First-principles data

Within MS-PBEl, the neutral Sn vacancy (V(Sn)) (site 3 of 4) in tetragonal MgLa2Sn9 (space group P4/mmm) (vs. pure elements, 24 atoms/cell) (remark: doubtful: it includes the strain energy of another functional's geometry) is found to have a defect formation energy of 1.29 eV.
Within PET-MAD-S 1.6 (machine-learned potential), the neutral Si vacancy (V(Si)) (site 3 of 3) in tetragonal Ge2Si3 (space group I-4m2) (30-atom supercell, Ge-rich conditions) is found to have a defect formation energy of 3.37 eV.
Within DFT (PBEsol), a neutral Al-on-P antisite (Al(P)) in triclinic Al6PAsSb4 (space group P1) (vs. pure elements, 48 atoms/cell) (remark: doubtful) is found to have a defect formation energy of 3.05 eV.
Within MACE-MPA-0 (machine-learned potential), the neutral Sr vacancy (V(Sr)) (site 1 of 2) in monoclinic Sr2CaSnTe4 (space group P2/m) (vs. pure elements, 32 atoms/cell) is found to have a defect formation energy of 3.75 eV.
The neutral O vacancy (V(O)) (next to 3 Ga and 1 Zn) in monoclinic MgZnGa4O8 (space group C2/m) (vs. pure elements, 28 atoms/cell) was studied in SevenNet-0 (machine-learned potential), where its defect formation energy equals 4.73 eV.
A neutral Mg interstitial (Mg(i)) in tetragonal SrMgPd5P2 (space group P4/mmm) (vs. pure elements, 36 atoms/cell) was studied in DFT-LDA (remark: doubtful: it includes the strain energy of another functional's geometry), where its defect formation energy equals 1.84 eV.
Within HSE06 hybrid DFT, a neutral Si-on-Ge antisite (Si(Ge)) in tetragonal GeSi2 (space group I4_1/amd) (30-atom supercell, Ge-rich conditions) (remark: doubtful: it includes the strain energy of another functional's geometry) is found to have a defect formation energy of -0.05 eV.
The neutral Sb vacancy (V(Sb)) (2-fold site) in orthorhombic Sb2SeTe2 (space group Pnma) (vs. pure elements, 40 atoms/cell) was studied in r2SCAN meta-GGA (remark: doubtful: it includes the strain energy of another functional's geometry), where its defect formation energy equals 1.61 eV.
Within r²SCAN-L, a neutral Nb vacancy (site 1 of 2) in Ta4Nb2TiC7 (space group Cm) (42-atom cell, from the pure elements) (remark: doubtful: it includes the strain energy of another functional's geometry) is found to have a defect formation energy of 3.36 eV.
A neutral Cd interstitial (Cd(i)) in monoclinic MgCd2Se3 (space group Cm) (vs. pure elements, 24 atoms/cell) was studied in HSE06 hybrid DFT (remark: doubtful: it includes the strain energy of another functional's geometry), where its defect formation energy equals 2.99 eV.
A neutral In vacancy (site 4 of 4) in In7NP6 (space group Imm2) (28-atom cell, from the pure elements) was studied in HSE06 hybrid DFT (remark: doubtful: it includes the strain energy of another functional's geometry), where its defect formation energy equals 4.33 eV.
The neutral Ir vacancy (V(Ir)) in tetragonal Ti3Ir2Pd (space group P4/mmm) (vs. pure elements, 24 atoms/cell) was studied in r2SCAN meta-GGA, where its defect formation energy equals 2.64 eV.
Within TM, the neutral Fe vacancy (V(Fe)) (13-fold site) in hexagonal Fe6BGe2 (space group P-62m) (vs. pure elements, 27 atoms/cell) (remark: doubtful: it includes the strain energy of another functional's geometry) is found to have a defect formation energy of 1.33 eV.
A neutral Pd-on-Bi antisite (Pd(Bi)) (site 2 of 2) in tetragonal CrPd12Bi3 (space group P4/mmm) (vs. pure elements, 32 atoms/cell) was studied in r²SCAN+rVV10 (remark: doubtful: it includes the strain energy of another functional's geometry), where its defect formation energy equals 1.08 eV.
Within DFT (PBEsol), the neutral Rh vacancy (V(Rh)) (11-fold site) in hexagonal SrRh6GeAs3 (space group P-6m2) (vs. pure elements, 33 atoms/cell) is found to have a defect formation energy of 1.43 eV.
Within PET-OMAD-S (machine-learned potential), the neutral Si vacancy (V(Si)) (site 2 of 2) in tetragonal Y8Si5As (space group I-4) (vs. pure elements, 28 atoms/cell) is found to have a defect formation energy of 2.46 eV.
Within rSCAN, a neutral In-on-Ga antisite (site 2 of 3) in In4Ga3AlSb8 (space group Pm) (32-atom cell, from the pure elements) (remark: doubtful: it includes the strain energy of another functional's geometry) is found to have a defect formation energy of 0.03 eV.
Within MS2, the neutral O vacancy (V(O)) (next to 1 Si) in monoclinic Hf2GeSiO8 (space group C2) (vs. pure elements, 24 atoms/cell) (remark: doubtful: it includes the strain energy of another functional's geometry) is found to have a defect formation energy of 6.06 eV.
A neutral Co-on-Hf antisite (Co(Hf)) in L21 HfCo2Ga (vs. pure elements, 32 atoms/cell) was studied in HSE06 hybrid DFT (remark: doubtful: it includes the strain energy of another functional's geometry), where its defect formation energy equals 0.37 eV.
The neutral Ag vacancy (V(Ag)) (site 1 of 3) in tetragonal MgY4Ag5 (space group P4/mmm) (vs. pure elements, 40 atoms/cell) was studied in r2SCAN meta-GGA, where its defect formation energy equals 1.46 eV.
Within MACE-MPA-0 (machine-learned potential), a neutral Ti-on-Si antisite (7-fold site) in TiCoNi2Si2 (space group P21/m) (24-atom cell, from the pure elements) is found to have a defect formation energy of 1.28 eV.
The neutral Ni vacancy (V(Ni)) in tetragonal NiZnGa (space group P4_2/mmc) (vs. pure elements, 24 atoms/cell) was studied in DFT (PBEsol), where its defect formation energy equals 1.49 eV.
A neutral O vacancy (1-fold site) in CaNi2P2O8 (space group R-3) (52-atom cell, from the pure elements) was studied in r²SCAN+rVV10 (remark: doubtful: it includes the strain energy of another functional's geometry), where its defect formation energy equals 4.42 eV.
A neutral Pd vacancy (site 2 of 4) in Mg2TiPd9 (space group P4/mmm) (48-atom cell, from the pure elements) was studied in r²SCAN+D3(BJ), where its defect formation energy equals 1.59 eV.
A neutral In vacancy (8-fold site) in Mg2RhIn3 (space group Pmma) (24-atom cell, from the pure elements) was studied in DFT (PBEsol) (remark: doubtful), where its defect formation energy equals 1.90 eV.
Within HSE06+D3(BJ), the neutral Ga vacancy (V(Ga)) (site 2 of 3) in trigonal InGa3Te3S (space group P3m1) (vs. pure elements, 32 atoms/cell) (remark: doubtful: it includes the strain energy of another functional's geometry) is found to have a defect formation energy of 2.86 eV.
A neutral Mg-on-Si antisite (Mg(Si)) in tetragonal BaMg4GeSi2 (space group P4/mmm) (vs. pure elements, 32 atoms/cell) was studied in HSE06 hybrid DFT (remark: doubtful: it includes the strain energy of another functional's geometry), where its defect formation energy equals 1.76 eV.
Within r2SCAN meta-GGA, a neutral Sc vacancy (site 2 of 3) in LaSc3Zn4 (space group P4/mmm) (32-atom cell, from the pure elements) is found to have a defect formation energy of 1.56 eV.
Within r²SCAN+D4, the neutral Hg vacancy (V(Hg)) (site 2 of 4) in monoclinic Cd4Hg4S5Te3 (space group Pm) (vs. pure elements, 32 atoms/cell) (remark: doubtful) is found to have a defect formation energy of 1.40 eV.
A neutral Si-on-Ti antisite (Si(Ti)) in tetragonal TiNi5Si (space group P4/mmm) (vs. pure elements, 28 atoms/cell) was studied in DFT (PBEsol), where its defect formation energy equals -0.04 eV.
A neutral Zn vacancy (next to 4 Sc and 4 Zr) in ScZr2Zn3 (space group P4/mmm) (24-atom cell, from the pure elements) was studied in vdW-DF-cx (remark: doubtful: it includes the strain energy of another functional's geometry), where its defect formation energy equals 1.93 eV.
A neutral Cu-on-Zn antisite (Cu(Zn)) in tetragonal NiCuZnAl (space group P4mm) (vs. pure elements, 32 atoms/cell) was studied in PET-OMAD-S (machine-learned potential), where its defect formation energy equals 0.29 eV.